| crystal | symmetry | system | method | result |
|---|---|---|---|---|
| spinel ZnSc₂S₄ | - | neutral S vacancy, sulfur-rich environment | r2SCAN meta-GGA | formation enthalpy 2.96 eV |
| In₂Ga₃As₃S₃ | Pmm2, orthorhombic | - | HSE06 hybrid DFT | atomic volume 25.2 Å^3/atom |
| BiSc₇S₅ | Cmcm, orthorhombic | - | r2SCAN+rVV10 | bulk elastic modulus 98 GPa |
| Be15CrS16 | R3m | - | r2SCAN meta-GGA | E_f -1.16 eV/atom |
| Fe₄Ni₅ | I4/mmm, tetragonal | - | r2SCAN meta-GGA | E_f -0.08 eV/atom |
| GaAlO₃ | R32, rhombohedral | - | r2SCAN meta-GGA | density 5.30 g/cm³; E_hull (compound itself excluded from the hull) 20 meV per atom; cohesive energy (E_coh) 5.67 eV/atom |
| TiMnSb | P4/nmm | - | r2SCAN meta-GGA | theoretical energy gap 0.00 eV |
| K₂Ni₃F₈ | C2/m, monoclinic | - | r2SCAN+U | E_f -2.53 eV/atom |